Computed values

## low-density non-crystalline InGaZnO₄ (mass density 5.24 g/cm³), O atom (bonded to 1 In and 2 Ga; 2.78 Å from the defect) at an O vacancy holding two H (charge +2; as one H on metal and a hydroxyl; the missing O was bonded to 2 Ga and 1 Zn; nearest metals Ga at 1.8 Å, Zn at 2.0 Å, Ga at 2.7 Å, Zn at 3.1 Å and Zn at 3.6 Å)
LAK on r2SCAN geometries results
remark: such values missed their lab check; a learned potential made the glass
quadrupole coupling C_Q of ¹⁷O: 4.65 MHz

## HF adsorbed at the a-SiO₂ surface with an F density of 4.1 per nm², molecular adsorbate, areal density 0.69 nm⁻²
rev-vdW-DF2//r2SCAN+rVV10 results
remark: not checked against measurements; one small patch, and a learned potential made the glass; the surface is metastable, as it has a lower form
adsorption energy (negative if bound): -0.33 eV